Within HSE, N on O's site in amorphous In-Zn oxide (In:Zn = 1:5) (at an O site originally bonded to Zn at 1.96 Å, Zn at 1.99 Å, Zn at 2.01 Å, Zn at 2.09 Å) (remark: a learned potential made the glass; not checked against measurements, and a related check on crystals missed; the RPA puts such levels lower in energy; one site in one model) is found to have an E_CBM - E(+1/-1) of 0.54 eV.